First-principles data

formula & space group & case & theory & remark & result \\
\hline
[La(C2O4)(H2O)7]+ in water & - & capped square antiprismatic, singlet, ligand bound by 2 carboxyl O; ligand, in any protonation state: oxalate & B3LYP-D4/C-PCM with no outer waters & - & shortest bond length from La to the ligand's carboxyl O 2.531 Å; longest bond length from La to the ligand's carboxyl O 2.539 Å; shortest bond length from La to water 2.662 Å; longest bond length from La to water 2.699 Å \\
third intermediate in the aqueous cleavage of the Ge-O bond of Ge(OH)2F-OSiH3 (a cluster model of SiGe's oxide) by water & - & 3 further explicit waters, in pure water, associative path; at this point: adduct & ωB97M-V/SMD//B3LYP-D4 & - & Ge-O Wiberg bond order (bond to the leaving group) 0.38; intrinsic atomic orbital charge on the central Ge 1.78 e; intrinsic atomic orbital charge on the leaving O -0.85 e \\
a-In–Ga–Zn–O with cation ratio In:Ga:Zn = 10:1:1 & - & In atom (bonded to 6 O; 2.61 Å from the defect) at interstitial H (charge -1; as a hydroxyl; nearest metals Zn at 2.5 Å, In at 2.6 Å, In at 2.6 Å, In at 3.0 Å and In at 3.3 Å) & r2SCAN & not checked against measurements; a learned potential made the glass; it may ionize in a larger cell; metals trap two of the electrons, and in HSE06 such forms are almost never as stable as charge +1; without the cell's charged background, about 0.2 eV higher per unit of positive charge; with the core hole its sign may differ & initial-state In 1s binding-energy shift (relative to its element's mean in the defect-free film) 0.08 eV; initial-state In 1s binding-energy shift (relative to the same atom without the defect) 0.39 eV \\
bixbyite In2O3 & Ia-3 & N on O's site, neutral, 1 unpaired electron, 1e20 defects/cm³ & PBEsol (partly with r2SCAN force constants) + T-matrix and Boltzmann transport & the same calculation in r2SCAN missed its lab check; leaves out scattering by the defect's spin or reorientation & lattice thermal conductivity at 300 K (with only the defect's mass change) 12.8 W/(m K); lattice thermal conductivity at 300 K (with only the defect's force-constant change) 11.8 W/(m K) \\
oxidative addition reaction Ir(Me-amd)(CO)(g) + NH3(g) → IrH(Me-amd)(NH2)(CO)(g) & - & Me-amd: N,N'-dimethylacetamidinate & transition-state theory with Eckart tunneling on r2SCAN-D4//ωB97X-D3(BJ) & the same calculation in ωB97M-V missed its lab check on rates; overstated, as the saddle lies below the reactants; may be far slower at low pressure & log10 of the rate constant in cm³ molecule⁻¹ s⁻¹ (100 °C, high-pressure limit) -9.3; log10 of the rate constant in cm³ molecule⁻¹ s⁻¹ (200 °C, high-pressure limit) -9.2; log10 of the rate constant in cm³ molecule⁻¹ s⁻¹ (300 °C, high-pressure limit) -9.2; log10 of the rate constant in cm³ molecule⁻¹ s⁻¹ (400 °C, high-pressure limit) -9.3 \\
low-density amorphous structure of InGaZnO4 at 5.53 grams per cubic centimetre & - & O atom (bonded to 1 In, 1 Ga and 1 Zn; 2.69 Å from the defect) at an O vacancy holding one H (charge +1; as H on metal; the missing O was bonded to 2 In, 1 Ga and 1 Zn; nearest metals Ga at 1.7 Å, Zn at 2.0 Å, In at 2.6 Å, In at 2.9 Å and Ga at 3.2 Å) & r2SCAN & not checked against measurements; a learned potential made the glass; without the cell's charged background, about 0.2 eV higher per unit of positive charge; with the core hole its sign may differ & initial-state O 1s binding-energy shift (relative to its element's mean in the defect-free film) -0.08 eV; initial-state O 1s binding-energy shift (relative to the same atom without the defect) 0.07 eV \\
amorphous In-Ga-Zn oxide (In:Ga:Zn = 2:1:2) & - & O atom (bonded to 2 In and 1 Zn; 2.95 Å from the defect) at an O vacancy (charge 0; the missing O was bonded to 1 In, 1 Ga and 1 Zn; nearest metals Ga at 1.6 Å, Zn at 1.6 Å, In at 2.0 Å, In at 3.5 Å and Ga at 3.6 Å) & LAK on r2SCAN geometries & such values missed their lab check; a learned potential made the glass & quadrupole coupling C_Q of ¹⁷O 4.37 MHz \\
TiSi2 & Fddd & 0.2 at.% excess Ti, with a the shortest axis and c the longest & r2SCAN + transition-state theory with r2SCAN vibrations & this method missed its lab check on diffusion in compounds; leaves out a mechanism that could be faster; a lower path may exist & Arrhenius activation energy at 300 °C of the net-transport (not tracer) diffusivity of Ti (along a) 3.27 eV; log10 of the net-transport (not tracer) diffusivity of Ti in cm²/s at 100 °C (along a) -46.2; log10 of the net-transport (not tracer) diffusivity of Ti in cm²/s at 300 °C (along a) -30.9; log10 of the net-transport (not tracer) diffusivity of Ti in cm²/s at 400 °C (along a) -26.6; prefactor of the net-transport (not tracer) diffusivity of Ti (along a) 0.008 cm²/s; activation volume of the net-transport (not tracer) diffusivity of Ti (along a) 0.52 atomic volumes \\
supported Pd_6 cluster on a single layer of MoS2 & - & unreacted on the surface & PBEsol & the same calculation in r2SCAN+rVV10 missed its lab check & energy of the heaped or upright form less the flat-lying form 0.06 eV \\
the gas-phase reaction In(OiPr) → InH + Me2CO & - & - & ωB97M-V & not checked against measurements; the saddle lies below the separated products & activation enthalpy at 298 K (one step) 115.9 kJ/mol; Gibbs energy of activation at 298 K and 1 bar (one step) 121 kJ/mol; Gibbs energy of activation at 500 K and 1 bar (one step) 123 kJ/mol; Gibbs energy of activation at 700 K and 1 bar (one step) 125 kJ/mol; activation entropy at 298 K and 1 bar (one step) -17 J/(mol K) \\
unimolecular decomposition MoCl5(NCO)⁻ → NCO + MoCl5⁻ in vacuum & - & - & ωB97M-V//ωB97X-D3(BJ) & not checked against measurements; far from the other functionals & dissociation energy at 0 K 1.96 eV \\
an isolated pair of neutral Ni and As atoms & - & lowest electronic state found, relative to the separate atoms & scalar-relativistic ωB97M-V & not checked against measurements & interaction energy (0.6 Å apart) 808.5 eV; interaction energy (0.7 Å apart) 468.8 eV; interaction energy (0.8 Å apart) 277.9 eV; interaction energy (0.9 Å apart) 165.3 eV; interaction energy (1 Å apart) 97.36 eV; interaction energy (1.1 Å apart) 57.98 eV \\
Rh(cyclo[CCHCHCHCH])(C2H4)2 adsorbed on Si-terminated MnP-type RhSi(011) (axes b < a < c) & - & - & rev-vdW-DF2 & - & shortest bond from adsorbate Rh to surface Si 2.35 Å; shortest bond from adsorbate Rh to surface Rh 2.79 Å; shortest bond from adsorbate C to surface Rh 2.27 Å; shortest bond from adsorbate C to surface Si 2.04 Å; longest Rh-C bond length within the adsorbate 2.27 Å; longest C-C bond length within the adsorbate 1.50 Å \\
W(110) (clean surface) & - & reaction Mo(NtBu)2(NMe2)2 → Mo(NtBu)(NMe2)2* + NtBu* (Mo(NtBu)2(NMe2)2 = bis(tert-butylimido)bis(dimethylamido)molybdenum) at a full inhibitor layer of (dimethylamino)trimethylsilane (bound by SiMe3(NMe2) → SiC5H14N* + ½ H2; 2.0 per nm²), 1.48 nm² supercell & r2SCAN+rVV10 & not checked against measurements; from a constrained structure, not a true saddle; its electronic state is in doubt; the inhibitors move aside, over an unknown barrier & transition-state energy (relative to the separated reactants) 4.82 eV; activation barrier (from the adsorbed state) 5.52 eV; shift of the transition-state energy by the inhibitor (inhibited less uninhibited surface, each at its best site) 10.00 eV \\
GaN(0001) with 75% of the surface Ga atoms bearing OH and 25% bearing H2O & - & reaction OH* + BuSH → SBu* + H2O (BuSH = butanethiol), 1.05 nm² supercell, gas pressure 10 Pa & transition-state theory on ωB97M-V//r2SCAN+rVV10 & not checked against measurements; other bonds change too; the polar slab has an unscreened field; the slab has a lower form & Arrhenius activation energy of desorption of the gaseous product (250 °C) 0.39 eV; log10 of the rate constant of desorption of the gaseous product in s⁻¹ (250 °C) 12.9 \\
α-quartz germania & - & Va_Ge defect, charge -1, spin 1/2, about C1 symmetry, nucleus: Ge with 4 O at 1.74 to 1.77 Å, 1.77 Å from the atom with the most spin & DD-PBE0 on HSE06 geometries & this charge is never the stable one & quadrupole coupling eQVzz/h of ⁷³Ge 6.81 MHz; net spin on the atom (in its Voronoi cell) -0.006 electrons \\